formula	case	theory	remark	ΔE_seg from layer 6 to the surface layer, negative when the atom prefers the surface layer [eV]	E_seg (layer 6 → layer 2), negative if favorable [eV]	total-energy difference E_3rd layer − E_6th layer [eV]	fourth-layer segregation energy, referenced to the sixth layer, negative if favourable [eV]
bare AlSb(110) surface	neutral Mg atom on Al's site, in-plane supercell area 1.61 nm²	rev-vdW-DF2//r²SCAN+rVV10	r2SCAN+rVV10 missed its lab check	-0.28	-0.13	-0.01	-0.01
clean GaSb(110)	neutral C atom on Sb's site, 1.58 nm² cell	RPBE//r²SCAN+rVV10	r2SCAN+rVV10 missed its lab check	0.34	-0.22	0.13	-0.05